DFT results

PBEsol gives α-Ge3N4 (+1% biaxial strain in the (10-10) plane) (remark: doubtful) a hole mass (harmonic mean over directions) of 1.378 m_e.
r2SCAN+rVV10 predicts that YPbPS [P4/mmm] (remark: doubtful) has a density of states within about 0.2 eV of the Fermi level of 0.044 states/eV per atom.
PBEsol predicts that AlNi [P4/mmm] (on the lattice of AlCu) has a transverse speed of sound in a polycrystal of 3.120 km/s and an elastic Debye temperature of 440.9 K.
r2SCAN+rVV10 gives Cr2BiBr2I [Pmm2] (remark: doubtful: it includes the strain energy of another functional's geometry) an energy of formation of -0.64 eV/atom.